Simulation summary

C<sub>3</sub>H<sub>20</sub>N<sub>4</sub>O<sub>10</sub> (Fmm2), under 3 GPa pressure | rVV10 | lowest optical phonon at the zone centre (negative if imaginary) 62.49 cm⁻¹
NbAl<sub>3</sub>O<sub>7</sub> (Pnma) | DFT (PBEsol) | computed band gap 2.7 eV
Cs2AgRhF6 (Fm-3m) | hybrid DFT (HSE06) | formation energy -2.2 eV/atom
SnPbMg<sub>2</sub>Te<sub>4</sub> (P2/m) | DFT (r2SCAN) | volume 30 Å³/atom
Cr7Ga (I4/mmm) | SOGGA (remark: doubtful) | magnetic moment 0.3 μB/atom
Tl<sub>2</sub>SrBaI<sub>6</sub> (R3), +4.5% axial strain in the [0001] direction | DFT (PBEsol) | electron effective mass 0.88 m_e
Ba<sub>7</sub>Sb<sub>3</sub>N<sub>2</sub> (I4/mmm), under 3 GPa pressure | SG4 | volume 32 Å³/atom
NiFe3O6 (Cmmm), -4.5% uniaxial strain along [001] | DFT (r2SCAN) (remark: doubtful) | density of states within about 0.2 eV of the Fermi level 0.229 states/eV per atom | spin polarisation near the Fermi level -37.00 % | energy relative to the unstrained cell 18.36 meV/atom
Ga<sub>2</sub>B<sub>2</sub>N<sub>3</sub>As (R3m), at the lattice parameters of Ga<sub>2</sub>B<sub>2</sub>N<sub>3</sub>P | DFT (r2SCAN) (remark: doubtful: the gap is so narrow that the bands may be crossed or inverted) | computed smallest direct gap 0.082 eV
AsSbSeTe<sub>2</sub> (C2) | DFT (PBEsol) | volume 28 Å³/atom
WVO<sub>2</sub> (R-3m) | DFT (r2SCAN) | density of states within about 0.2 eV of the Fermi level 0.718 states/eV per atom | mean Fermi velocity 3.248 10⁵ m/s
Cd2LaInSi (I4mm), on the lattice of Mg2LaInSi | DFT (r2SCAN) | density of states within about 0.2 eV of the Fermi level 0.545 states/eV per atom
magnesiochromite (Cr<sub>2</sub>MgO<sub>4</sub>) | hybrid DFT (HSE06) (remark: not the ground state) | magnetic moment 0.9 μB/atom
Co6Sn5Al (Cmmm), spins ferromagnetic | DFT (PBEsol) | formation energy 0.0 eV/atom
Re<sub>6</sub>V<sub>5</sub>Si (Cmmm) | DFT (PBEsol) | density of states within about 0.4 eV of the Fermi level 0.498 states/eV per atom
Al<sub>2</sub>SrBaF<sub>10</sub> (C2), at the lattice parameters of BaSrGa<sub>2</sub>F<sub>10</sub> | EV93 | computed band gap 7.0 eV
Al<sub>2</sub>Pt<sub>3</sub>Mg<sub>3</sub> (Immm) | PET-OMat-S (machine-learned potential) | lowest optical phonon at the zone centre (negative if imaginary) 76.17 cm⁻¹
GaHg<sub>2</sub>NaS<sub>4</sub> (I-42m) | hybrid DFT (HSE06) | lattice constant a 6.081 Å | lattice constant c 10.64 Å | density 5.250 g/cm³ | mean distance to the nearest neighbour 2.409 Å | shortest distance from Na to its first shell of neighbours 2.721 Å | longest distance from Na to its first shell of neighbours 2.721 Å
NbSc<sub>2</sub>NaO<sub>6</sub> (R3) | DFT (PBEsol) | onset of strong absorption (10 per μm) 3.895 eV | reflectance at 589 nm 15.81 % | refractive index at 589 nm 2.320 | extinction coefficient at 589 nm 0.000 | refractive index at 193 nm 2.102 | extinction coefficient at 193 nm 1.271
InAuCoPd (Pmmm) | DFT (PBEsol) | magnetic moment 0.3 μB/atom
Sn<sub>2</sub>NbSe<sub>2</sub>S<sub>4</sub> (C2/m), +1.5% isotropic strain within the (001) plane | DFT-LDA | density of states within about 0.2 eV of the Fermi level 0.290 states/eV per atom
Ni<sub>3</sub>CoTi<sub>4</sub> (Cm), Cm ordering, 25% unlike pairs | hybrid DFT (HSE06) | computed band gap 0.0 eV
GaSnCl<sub>5</sub> (Immm) | DFT (PBEsol) | hole mass (harmonic mean over directions) 0.582 m_e
IrSrBa<sub>2</sub>Se<sub>6</sub> (Fm-3m) | DFT-LDA (remark: doubtful: it includes the strain energy of another functional's geometry) | formation energy -1.0 eV/atom